Calculations on the etch step (*N)2Si(OH)2 + H2O(g) + H2O(g) → (*N)Si(OH)3 + *NH + H2O(g) (H2O breaking the Si-N back bond, with a second H2O as the proton's relay; once the site has reacted with 1 H2O) on β-Si3N4(10-10) with a mixed termination of 4.5 NH2 nm⁻² and 4.5 NH nm⁻² (simulation box with 1.32 nm² in-plane area) with r2SCAN+rVV10 yield a zero-point correction to the activation barrier (from the adsorbed state) of -0.09 eV, a zero-point correction to the transition-state energy (relative to the separated reactants) of 0.10 eV, a zero-point correction to the co-adsorption energy of both molecules before reaction of 0.19 eV and a zero-point correction to the reaction energy (from the separated reactants to the separated products) of 0.12 eV.
Calculations on the etch step (*Ge)(*GeH)GeF2 + HF(g) + HF(g) → (*Ge)GeF3 + *GeH2 + HF(g) (HF breaking the Ge-Ge chain bond, with a second HF as the proton's relay; once the site has reacted with 1 HF) on Ge(110) with a monolayer of H (one on each outermost Ge atom) (simulation box with 1.36 nm² in-plane area) with r2SCAN+rVV10 yield a zero-point correction to the activation barrier (from the adsorbed state) of -0.18 eV, a zero-point correction to the transition-state energy (relative to the separated reactants) of -0.02 eV, a zero-point correction to the co-adsorption energy of both molecules before reaction of 0.16 eV and a zero-point correction to the reaction energy (from the separated reactants to the separated products) of 0.02 eV.
With r2SCAN+rVV10, we obtain for the etch step (*O)2SiF2 + HF(g) → (*O)SiF3 + *OH (HF breaking the Si-O back bond, with a neighbouring group of the surface as the proton's relay; once the site has reacted with 1 HF) on α-cristobalite SiO2(101) with 4.9 NH2 per nm² (1.63 nm² cell) (remark: the surface is metastable, as it has a lower form) a zero-point correction to the activation barrier (from the adsorbed state) of -0.05 eV, a zero-point correction to the transition-state energy (relative to the separated reactants) of 0.04 eV, a zero-point correction to the adsorption energy before reaction of 0.09 eV and a zero-point correction to the reaction energy (from the separated reactants to the product) of 0.12 eV.
Calculations on the etch step (*Si)2(*SiH)SiH + I(g) → (*Si)2(*SiH)Si• + HI(g) (I• taking H) on (2×1)-reconstructed Si(100) surface with each dimer atom capped by a single H (simulation box with 1.18 nm² in-plane area) with r2SCAN+rVV10 (remark: the gas has taken charge in one state, which semilocal DFT tends to put too low; the saddle covers only part of the step) yield a zero-point correction to the activation barrier (from the adsorbed state) of -0.04 eV.
Calculations on the etch step (*Ge)2(*GeH)Si(OH) + H2O(g) + H2O(g) → (*Ge)(*GeH)Si(OH)2 + *GeH + H2O(g) (H2O breaking the Si-Ge back bond, with a second H2O as the proton's relay) on Si0.5Ge0.5(100), with OH on each dimer's Si and H on its Ge, on alternate sides of the row (at the Si that starts bonded to O at 1.66, Ge at 2.39, Ge at 2.39 and Ge at 2.46 Å, whose 2.39 Å bond breaks, 1.22 nm² cell) with r2SCAN+rVV10 (remark: one random arrangement of the alloy) yield a zero-point correction to the activation barrier (from the adsorbed state) of -0.13 eV, a zero-point correction to the transition-state energy (relative to the separated reactants) of 0.07 eV, a zero-point correction to the co-adsorption energy of both molecules before reaction of 0.20 eV and a zero-point correction to the reaction energy (from the separated reactants to the separated products) of 0.01 eV.